Simulation summary

SrPd2InSn(100) surface (P4/nmm) (film 7.0 angstroms in thickness) was studied in r2SCAN, where its work function Φ equals 3.65 eV.
Within PBEsol, Ga2V2O7(110) surface (C2/m) (film 9.7 angstroms in thickness) is found to have a work function Φ of 4.53 eV.
Au2AgInSb(11-20) surface (P3m1) (film 6.4 angstroms in thickness) was studied in r2SCAN, where its work function Φ equals 4.56 eV.
Hf2ZrIn3(010) surface (Cmmm) (film 6.6 angstroms in thickness) was studied in optB88-vdW, where its work function Φ equals 4.14 eV.
The (110) surface of MgZrZn2 (Fm-3m) (20.7 Å film) was studied in HSEsol, where its work function Φ equals 4.40 eV.
Within HSE06, MnFe2Ni(110) surface (P4mm) (film 3.4 angstroms in thickness) is found to have a work function Φ of 4.19 eV.
A (110) thin film of Mg4In3Ga2 (~8 Å thick, indexed on the ordered crystal's axes, outermost In replaced by Al) was studied in MS1, where its work function Φ equals 3.58 eV.
SrIr2SnSb(100) surface (P4/nmm) (film 8.8 angstroms in thickness) was studied in vdW-DF-cx, where its work function Φ equals 3.49 eV.
Within r2SCAN, BaPt4B4(001) surface (I4/m) (film 7.0 angstroms in thickness) (remark: doubtful: the cells may differ in a second way, such as a distortion that only some of them made, so their differences needn't come from the stated change) is found to have a work function Φ of 3.78 eV.
A (110) thin film of TaPt (approximately 9 Å in thickness, {11-22}-oriented with respect to the parent hexagonal axes) was studied in r2SCAN, where its work function Φ equals 4.45 eV.
Ti4InSbN2(11-20) surface (P-6m2) (film 7.9 angstroms in thickness) was studied in r2SCAN, where its work function Φ equals 3.72 eV.
Within PBEsol, LaFeSi2(001) surface (Cmcm) (film 10.0 angstroms in thickness) is found to have a work function Φ of 3.78 eV.
The (100) surface of YCo2BGe (I4mm) (7.4 Å film) was studied in r2SCAN, where its work function Φ equals 3.69 eV.
Within PBEsol, the (110) surface of Nb2MoCo (Fm-3m) (8.8 Å film) is found to have a work function Φ of 4.55 eV.
A phosphorus dopant on an oxygen site (P_O) in a sheet of HPbOI (16.7% P-doped) was studied in PBEsol (remark: doubtful), where its work function Φ equals 4.62 eV.
The (001) surface of Ba4PdAu (C2/c) (12.7 Å film) was studied in r2SCAN+rVV10, where its work function Φ equals 2.44 eV.
Within PBEsol, orthorhombic BaVS3(010) surface (film 5.7 angstroms in thickness) is found to have a work function Φ of 3.43 eV.
Within PBEsol, Y2Ga2Se(11-20) surface (R-3m) (film 6.1 angstroms in thickness) is found to have a work function Φ of 3.81 eV.
The (100) surface of WRh3 (Pmmn) (4.3 Å film) was studied in r2SCAN+SOC, where its work function Φ equals 5.06 eV.
Within HSE06, La3P2S(11-20) surface (P-3m1) (film 6.3 angstroms in thickness) is found to have a work function Φ of 2.76 eV.
A (100) thin film of ZrTiAs (around 8 angstroms thick, outermost titanium swapped out for vanadium) was studied in r2SCAN (remark: doubtful), where its work function Φ equals 3.90 eV.
RhNi4(110) surface (I4/m) (film 11.9 angstroms in thickness) was studied in r2SCAN, where its work function Φ equals 4.41 eV.
A (0001) thin film of Rh2Co (≈13-Å-thick layer, film plane {111} in the underlying cubic frame, outermost Rh exchanged for Ir) was studied in HSE12s (remark: doubtful), where its work function Φ equals 5.53 eV.
Within r2SCAN, the (10-10) surface of Y3MnAl3Ge2 (P-62m) (6.0 Å film) (remark: not the ground state) is found to have a work function Φ of 3.13 eV.